According to r²SCAN+SOC, C<sub>3</sub>Ge<sub>5</sub>Si<sub>7</sub>Sn in R3m (remark: doubtful: it includes the strain energy of another functional's geometry) has a formation enthalpy of 0.3 eV per atom.